DFT results

crystal, space group, theory, result
Fr2InBr5, "I4mm, No. 107", r2SCAN+rVV10, nearest neighbours (In–Br) 2.54 Å; nearest neighbours (Fr–Br) 3.80 Å
C34H42Cl2N2, "P-1, No. 2", r2SCAN+rVV10, nearest neighbours (H–N) 1.02 Å; nearest neighbours (C–H) 1.08 Å; nearest neighbours (C–C) 1.39 Å; nearest neighbours (C–N) 1.46 Å; nearest neighbours (C–Cl) 1.74 Å
Ti3Mn2Al, P4/mmm, r2SCAN, nearest neighbours (Ti–Mn) 2.50 Å; nearest neighbours (Ti–Al) 2.78 Å
Ba4GdIr3O12, "C2/m, No. 12", r2SCAN, nearest neighbours (Ir–O) 1.93 Å; nearest neighbours (Gd–O) 2.23 Å; nearest neighbours (Ba–O) 2.78 Å